| Formula | Case | Theory | Remark | Result |
|---|---|---|---|---|
| La(111) on a rock salt-structured KBr(110) substrate | - | r2SCAN+rVV10 | this method failed a lab check: a work of adhesion's change between two substrates | W_sep 0.50 J m-2; adhesion work (no more than twice the surface energy of the metal) 0.50 J m-2; Young's contact angle 115 deg |
| Ge in place of Si at the interface of CoSi2(001) on Si(001), with half a plane of Co | 0.84×10¹⁴ per cm² | DFT-r2SCAN | an idealized interface; this method failed its lab check | ΔSBH for electrons (doped − undoped) 0.00 eV |
| cubic Laves phase YNi2(100) deposited on tetragonal Zr3GeO8(001) | - | r2SCAN+rVV10 | this method failed a lab check: work of separation | W_sep 2.67 J m-2 |
| cubic Si(110)/trigonal HfS2(0001) heterointerface | - | r2SCAN+rVV10 with HSE06 band edges | - | valence band step from HfS2 to Si 0.81 eV; conduction band step from HfS2 to Si 0.08 eV |
| TaSn2 deposited on Ge(001) | - | r2SCAN with HSE06 band edges | this method failed its lab check | ΦBn 0.70 eV; ΦBp -0.05 eV |
| cubic FeNi3(111)/rhombohedral B(10-11) | - | r2SCAN+rVV10 with HSE06 band edges | this method failed a lab check: a barrier's change between two metals on one substrate | ΦBn 1.61 eV; ΦBp 0.44 eV |
| orthorhombic Ag3Sn(100) deposited on cubic InSb(110) | - | r2SCAN+rVV10 | - | shortest distance across the interface 2.81 Å; interfacial dipole 0.23 eV |
| Ti(0001) on a BN(0001) (layered boron nitride type) substrate | - | r2SCAN+rVV10 | - | separation between the metal and substrate slabs 1.89 Å |
| rhombohedral Ni3C(10-14) deposited on orthorhombic InBr(010) | - | r2SCAN+rVV10 | - | shortest distance across the interface 2.40 Å; interfacial dipole 0.52 eV |
| Pmc21 ScAlN2(010) on Pnma NiSi(001) | - | r2SCAN+rVV10 | carriers leaked into the film; an idealized interface; this method failed its lab check | inverse interfacial capacitance density in the optical limit -0.2 m²/F; extra SiO₂-equivalent thickness with electronic screening only -0.1 Å |
| ZrNi2Si2 deposited on O-terminated diamond(001) | - | r2SCAN with HSE06 band edges | this method failed its lab check | ΦBn 3.59 eV; ΦBp 1.70 eV |
| a-Si0.9Al0.1O1.19N0.51/GaN | - | r2SCAN with hybrid band edges | a learned potential made the glass; this method failed a lab check: barrier for electrons | conduction band offset (Si0.9Al0.1O1.19N0.51 relative to GaN) 3.015 eV |